ωB97M-V//ωB97X-D3(BJ) run on intermediate of the gas-phase abstraction IrF6 + GeH3 → IrF5 + GeH3F, triplet, with both the old and the new bonds, off the path (remark: not checked against measurements; strong spin-orbit coupling is left out) finished: enthalpy change from the free reactants at 298 K = -371.7 kJ/mol
r2SCAN on HSE06 geometries run on hexagonal lanthanum(III) oxide, defect pair of a N atom occupying an O lattice site and a Sr atom occupying a La lattice site, charge +3, spin 1/2, on the O site with 4 La at a mean 2.39 Å, about C1 symmetry, nucleus: O with 6 La at 2.60 to 2.80 Å, 3.23 Å from the atom with the most spin finished: net unpaired spin inside the atomic Voronoi polyhedron = 0.011 electrons
r2SCAN+rVV10 run on Zn cluster with 2 atoms on Ti(0001), unreacted adsorbed state (remark: this method missed its lab check; the slab's magnetism may be an artefact) finished: relative energy of the upright or heaped isomer with respect to the flat-lying isomer = 1.28 eV
r2SCAN+rVV10//rev-vdW-DF2 run on BH₃(ads) → BH₂(ads) + H(ads) on Ir(211) at a B precoverage of 3.7 nm⁻², slab area 1.09 × 10⁻¹⁴ cm² per cell (remark: the same calculation in rev-vdW-DF2 missed its lab check on clean surfaces' barriers; a bond is so stretched that an adsorbate may be little more than its pieces; an adsorbed state may be short-lived; no saddle was found on the path; the top lies below the separated reactants or products) finished: maximum energy along the proposed reaction path, relative to the adsorbed reactant = 0.14 eV